Simulation summary

C49 hafnium disilicide; PBEsol; bulk modulus: 140 GPa
ZnNiSr₂ (space group R3m, no. 160); r2SCAN+rVV10; bulk modulus: 26 GPa
Ba16Mn7GeO32 (space group C2/m); r2SCAN+U; bulk modulus: 105 GPa
CuMn₈Sr₈Na₇H₄₈ (space group Imm2, no. 44); r²SCAN; bulk modulus: 35 GPa
RuLa₄ (space group I4₁/amd, no. 141); r2SCAN+rVV10; bulk modulus: 33 GPa
YCo2B2 (space group I4/mmm); r²SCAN; bulk modulus: 155 GPa
W23Rh48Ge (space group Pm); r²SCAN; bulk modulus: 306 GPa
Ru₁₅NbB₂₄ (space group P3m1, no. 156); r²SCAN; bulk modulus: 308 GPa